Simulation summary

r²SCAN gives CoNi$_2$ (Pm, no. 6) an unscreened plasma frequency of 6.40 eV, a root mean square (RMS) electron velocity on the Fermi surface of 3.83 ×10⁵ m/s, a bulk resistivity × electron mean free path of 6.87 ×10⁻¹⁶ Ω m², a smallest principal plasma frequency of 5.79 eV, a maximum plasma frequency of 7.25 eV and a ρλ along the most favorable axis of 4.93 ×10⁻¹⁶ Ω m².
r²SCAN gives LaRe$_2$Si$_2$ (Imma, no. 74) an unscreened plasma frequency of 2.44 eV, a root mean square (RMS) electron velocity on the Fermi surface of 3.79 ×10⁵ m/s, a bulk resistivity × electron mean free path of 34.0 ×10⁻¹⁶ Ω m², a smallest principal plasma frequency of 1.24 eV, a maximum plasma frequency of 2.95 eV and a ρλ along the most favorable axis of 23.8 ×10⁻¹⁶ Ω m².
r²SCAN gives Ni$_7$Pt$_4$Ge (Cm, no. 8) an unscreened plasma frequency of 4.28 eV, a root mean square (RMS) electron velocity on the Fermi surface of 3.41 ×10⁵ m/s, a bulk resistivity × electron mean free path of 11.0 ×10⁻¹⁶ Ω m², a smallest principal plasma frequency of 3.51 eV, a maximum plasma frequency of 5.07 eV and a ρλ along the most favorable axis of 7.17 ×10⁻¹⁶ Ω m².
r²SCAN predicts that Mg$_4$NiAg (P4/mmm, no. 123) has an unscreened plasma frequency of 6.59 eV, a root mean square (RMS) electron velocity on the Fermi surface of 8.94 ×10⁵ m/s, a bulk resistivity × electron mean free path of 10.6 ×10⁻¹⁶ Ω m², a smallest principal plasma frequency of 6.47 eV, a maximum plasma frequency of 6.64 eV and a ρλ along the most favorable axis of 10.1 ×10⁻¹⁶ Ω m².
r²SCAN gives AgIn$_3$Sn$_2$ (Cmmm, no. 65) an unscreened plasma frequency of 7.49 eV, a root mean square (RMS) electron velocity on the Fermi surface of 11.7 ×10⁵ m/s, a bulk resistivity × electron mean free path of 10.9 ×10⁻¹⁶ Ω m², a smallest principal plasma frequency of 5.68 eV, a maximum plasma frequency of 8.33 eV and a ρλ along the most favorable axis of 9.27 ×10⁻¹⁶ Ω m².
r²SCAN predicts that Co$_3$Ni$_{12}$Rh (P4/mmm, no. 123) has an unscreened plasma frequency of 5.56 eV, a root mean square (RMS) electron velocity on the Fermi surface of 3.54 ×10⁵ m/s, a bulk resistivity × electron mean free path of 7.57 ×10⁻¹⁶ Ω m², a smallest principal plasma frequency of 5.40 eV, a maximum plasma frequency of 5.64 eV and a ρλ along the most favorable axis of 7.37 ×10⁻¹⁶ Ω m².
r²SCAN gives MoCo$_2$Zn$_2$ (Cmmm, no. 65) an unscreened plasma frequency of 4.61 eV, a root mean square (RMS) electron velocity on the Fermi surface of 4.73 ×10⁵ m/s, a bulk resistivity × electron mean free path of 11.7 ×10⁻¹⁶ Ω m², a smallest principal plasma frequency of 2.49 eV, a maximum plasma frequency of 5.38 eV and a ρλ along the most favorable axis of 8.55 ×10⁻¹⁶ Ω m².
r²SCAN predicts that Y$_2$PdAu$_3$Ge$_4$ (P$\bar{4}$m2, no. 115) has an unscreened plasma frequency of 3.81 eV, a root mean square (RMS) electron velocity on the Fermi surface of 5.31 ×10⁵ m/s, a bulk resistivity × electron mean free path of 19.2 ×10⁻¹⁶ Ω m², a smallest principal plasma frequency of 2.90 eV, a maximum plasma frequency of 4.19 eV and a ρλ along the most favorable axis of 16.2 ×10⁻¹⁶ Ω m².
r²SCAN predicts that La$_6$Ru$_2$RhPt (R3, no. 146) has an unscreened plasma frequency of 2.49 eV, a root mean square (RMS) electron velocity on the Fermi surface of 3.73 ×10⁵ m/s, a bulk resistivity × electron mean free path of 31.0 ×10⁻¹⁶ Ω m², a smallest principal plasma frequency of 2.40 eV, a maximum plasma frequency of 2.66 eV and a ρλ along the most favorable axis of 28.2 ×10⁻¹⁶ Ω m².
r²SCAN predicts that Y$_3$FeAl$_3$Sn$_2$ (P$\bar{6}$2m, no. 189) has an unscreened plasma frequency of 0.49 eV, a root mean square (RMS) electron velocity on the Fermi surface of 1.41 ×10⁵ m/s, a bulk resistivity × electron mean free path of 349 ×10⁻¹⁶ Ω m², a smallest principal plasma frequency of 0.37 eV, a maximum plasma frequency of 0.66 eV and a ρλ along the most favorable axis of 215 ×10⁻¹⁶ Ω m².
r²SCAN predicts that HfPdSb (Pnma, no. 62) has an unscreened plasma frequency of 2.55 eV, a root mean square (RMS) electron velocity on the Fermi surface of 3.97 ×10⁵ m/s, a bulk resistivity × electron mean free path of 31.9 ×10⁻¹⁶ Ω m², a smallest principal plasma frequency of 1.95 eV, a maximum plasma frequency of 3.03 eV and a ρλ along the most favorable axis of 23.0 ×10⁻¹⁶ Ω m².
r²SCAN gives SrIrCu (Imma, no. 74) an unscreened plasma frequency of 3.86 eV, a root mean square (RMS) electron velocity on the Fermi surface of 4.39 ×10⁵ m/s, a bulk resistivity × electron mean free path of 16.0 ×10⁻¹⁶ Ω m², a smallest principal plasma frequency of 2.84 eV, a maximum plasma frequency of 5.24 eV and a ρλ along the most favorable axis of 9.45 ×10⁻¹⁶ Ω m².
r²SCAN+rVV10 predicts that Ba$_2$LaYSe$_4$ (P2/m, no. 10) has an unscreened plasma frequency of 3.85 eV, a root mean square (RMS) electron velocity on the Fermi surface of 6.48 ×10⁵ m/s, a bulk resistivity × electron mean free path of 22.4 ×10⁻¹⁶ Ω m², a smallest principal plasma frequency of 3.76 eV, a maximum plasma frequency of 4.00 eV and a ρλ along the most favorable axis of 21.0 ×10⁻¹⁶ Ω m².
r²SCAN predicts that Sc$_5$MnCu$_4$ (P4/mmm, no. 123) has an unscreened plasma frequency of 3.58 eV, a root mean square (RMS) electron velocity on the Fermi surface of 3.71 ×10⁵ m/s, a bulk resistivity × electron mean free path of 15.7 ×10⁻¹⁶ Ω m², a smallest principal plasma frequency of 1.83 eV, a maximum plasma frequency of 4.19 eV and a ρλ along the most favorable axis of 11.8 ×10⁻¹⁶ Ω m².
r²SCAN predicts that Sr$_6$CuAu$_2$ (Pnnm, no. 58) has an unscreened plasma frequency of 1.92 eV, a root mean square (RMS) electron velocity on the Fermi surface of 3.23 ×10⁵ m/s, a bulk resistivity × electron mean free path of 47.7 ×10⁻¹⁶ Ω m², a smallest principal plasma frequency of 1.80 eV, a maximum plasma frequency of 2.08 eV and a ρλ along the most favorable axis of 41.2 ×10⁻¹⁶ Ω m².
r²SCAN gives Pd$_5$HgP (P4/mmm, no. 123) an unscreened plasma frequency of 4.79 eV, a root mean square (RMS) electron velocity on the Fermi surface of 6.25 ×10⁵ m/s, a bulk resistivity × electron mean free path of 14.1 ×10⁻¹⁶ Ω m², a smallest principal plasma frequency of 4.74 eV, a maximum plasma frequency of 4.82 eV and a ρλ along the most favorable axis of 13.0 ×10⁻¹⁶ Ω m².